Computed values

Formula & Symmetry & Theory & Density of states within about 0.2 eV of the Fermi level [states/eV per atom] \\
\hline
Au1 In5 La1 & P4/mmm & rev-vdW-DF2 & 0.447 \\